Computed values

* tetragonal RhIn2 (P4/mmm, tetragonal): MS1 E_f -0.37 eV/atom
* rhombohedral magnesium thioaluminate (R-3m, rhombohedral): r2SCAN+D3(BJ) E_f -1.44 eV/atom
* rhombohedral MgCd5Te6 (R3, rhombohedral): WC (remark: doubtful: it includes the strain energy of another functional's geometry) E_f -0.43 eV/atom
* rhombohedral SnCd2Zn2Te5 (R3m, rhombohedral): HSE06 hybrid DFT E_f -0.45 eV/atom